{"compound": "calcite-type InBO3", "space_group": "R-3c", "method": "r2SCAN", "In-projected mean phonon frequency [cm-1]": 172, "B-projected mean phonon frequency [cm-1]": 902, "O-projected mean phonon frequency [cm-1]": 515}
{"compound": "Al2GaP3", "space_group": "Cc, No. 9", "method": "r2SCAN", "Ga-projected mean phonon frequency [cm-1]": 177, "Al-projected mean phonon frequency [cm-1]": 313, "P-projected mean phonon frequency [cm-1]": 311}
{"compound": "PdAuF6", "space_group": "P21/c", "method": "r2SCAN+rVV10", "Pd-projected mean phonon frequency [cm-1]": 267, "Au-projected mean phonon frequency [cm-1]": 108, "F-projected mean phonon frequency [cm-1]": 306}
{"compound": "rutile-type vanadium(II) fluoride", "method": "r2SCAN+U", "V-projected mean phonon frequency [cm-1]": 262, "F-projected mean phonon frequency [cm-1]": 303}
{"compound": "G-phase Co16Hf6Si7", "method": "r2SCAN", "Hf-projected mean phonon frequency [cm-1]": 124, "Co-projected mean phonon frequency [cm-1]": 236, "Si-projected mean phonon frequency [cm-1]": 338}
{"compound": "MgZnS2", "space_group": "Cm", "method": "r2SCAN", "Mg-projected mean phonon frequency [cm-1]": 266, "Zn-projected mean phonon frequency [cm-1]": 145, "S-projected mean phonon frequency [cm-1]": 256}
{"compound": "O9Si3SnSr", "space_group": "P-6c2, No. 188", "method": "r2SCAN", "Sr-projected mean phonon frequency [cm-1]": 106, "Sn-projected mean phonon frequency [cm-1]": 217, "Si-projected mean phonon frequency [cm-1]": 601, "O-projected mean phonon frequency [cm-1]": 513}
{"compound": "CrTiAsO6", "space_group": "P-31c", "method": "r2SCAN+U", "Cr-projected mean phonon frequency [cm-1]": 279, "Ti-projected mean phonon frequency [cm-1]": 316, "As-projected mean phonon frequency [cm-1]": 301, "O-projected mean phonon frequency [cm-1]": 497}
{"compound": "Co(HSeO3)2·2H2O", "space_group": "P21/c, No. 14", "method": "r2SCAN+U+rVV10", "Co-projected mean phonon frequency [cm-1]": 203, "H-projected mean phonon frequency [cm-1]": 1664, "Se-projected mean phonon frequency [cm-1]": 246, "O-projected mean phonon frequency [cm-1]": 425}
{"compound": "In6O12Te", "space_group": "R-3, No. 148", "method": "r2SCAN", "In-projected mean phonon frequency [cm-1]": 167, "Te-projected mean phonon frequency [cm-1]": 257, "O-projected mean phonon frequency [cm-1]": 442}
{"compound": "Hf3S8Sr2", "space_group": "C2/m, No. 12", "method": "r2SCAN+rVV10", "Sr-projected mean phonon frequency [cm-1]": 117, "Hf-projected mean phonon frequency [cm-1]": 111, "S-projected mean phonon frequency [cm-1]": 243}
{"compound": "antiperovskite InNTb3", "method": "r2SCAN", "Tb-projected mean phonon frequency [cm-1]": 107, "In-projected mean phonon frequency [cm-1]": 104, "N-projected mean phonon frequency [cm-1]": 401}